Formula  Theory  Remark  Vacuum work function of the separated metal slab [eV]  W_sep (unrelaxed) [J m⁻²]
HfOs electrode on a-Al2O3  r2SCAN  a learned potential made the glass  3.439  3.639